First-principles data

According to r2SCAN+rVV10, the reaction SiH2Cl2(g) → SiH2Cl* + Cl* (dissociative adsorption) at two bonded surface atoms (bare Ge and bare Ge) on H-terminated Si(110) except at the reaction site (cell cross-section 1.25 nm² parallel to the surface) has a transition-state interatomic distance of the Si–Ge bond made in the reaction of 2.67 Å, a transition-state interatomic distance of the Cl–Ge bond made in the reaction of 2.40 Å, a R(Si-Cl) in the transition-state geometry, bond broken of 2.35 Å and a minimum possible magnitude of the imaginary frequency at the saddle point of 129 cm^-1.
According to r2SCAN+rVV10, the reaction Si2H6(g) → SiH3* + SiH3* (dissociative adsorption; the two halves go to the two atoms of one dimer) at whichever two nearby dimer atoms give the lowest path (bare Ge and bare Ge) on clean Ge(001)-(2×1) (cell cross-section 2.56 nm² parallel to the surface) has a TS bond distance Si-Ge, shorter of the two bonds formed in the reaction of 2.54 Å, a TS bond distance Si-Ge, longer of the two bonds formed in the reaction of 2.56 Å, a R(Si-Si) in the transition-state geometry, bond broken of 2.57 Å and a minimum possible magnitude of the imaginary frequency at the saddle point of 259 cm^-1.